Simulation summary

Crystal & System & Functional & Remark & Result \\
\hline
aqueous-phase ring-opening Si–O cleavage by H₃PO₄ at the Si(OH)₂-O linkage of Si(OH)₂O(SiH₂O)₂ (a cluster model of strained SiO₂) & explicit solvation by 3 further H2O, 1 mol dm⁻³ etchant, by an associative mechanism & r2SCAN-D4/SMD//B3LYP-D4 & this method missed its lab check & Gibbs energy barrier at 25 °C (largest rise from the reactants or any minimum reached first) 63.7 kJ/mol; log10 of the Eyring rate per bond in s⁻¹ (25 °C, 1 mol/L of etchant) 1.6 \\
the aqueous cleavage of the Si-C bond of Si(OH)3-CH2SiH3 (a cluster model of SiC or SiCO) by water & no further explicit waters, etchant at 1 mol/L, direct path with no adduct & DLPNO-CCSD(T)/CBS//B3LYP-D4 plus ωB97M-V/SMD solvation & this method missed its lab check & Gibbs energy barrier at 25 °C (largest rise from the reactants or any minimum reached first) 214.3 kJ/mol; log10 of the Eyring rate per bond in s⁻¹ (25 °C, in pure water) -24.8 \\
aqueous cleavage of the B-N bond of B(OH)2-NHB(NH2)2 (a cluster model of boron nitride) by water (helped by H3PO4) & explicit solvation by 3 further H2O, 1 mol dm⁻³ etchant, by an associative mechanism & LC-ωPBE-D3(BJ)/SMD//B3LYP-D4 & this method missed its lab check & Gibbs energy barrier at 25 °C (largest rise from the reactants or any minimum reached first) 43.1 kJ/mol; log10 of the Eyring rate per bond in s⁻¹ (25 °C, 1 mol/L of etchant) 5.2 \\
Si–N bond cleavage by aqueous H₂F₃⁻ in the silicon nitride cluster model Si(NH₂)₂(OH)-NHSiH₃ & explicit solvation by 3 further H2O, 1 mol dm⁻³ etchant, by an associative mechanism & r2SCAN-D4/SMD//B3LYP-D4 & this method missed its lab check; probably overstates the barrier, as another protonated group would leave first; ωB97M-V's Si-N barriers are far below those from measured etch rates & Gibbs energy barrier at 25 °C (largest rise from the reactants or any minimum reached first) 42.6 kJ/mol; log10 of the Eyring rate per bond in s⁻¹ (25 °C, 1 mol/L of etchant) 5.3 \\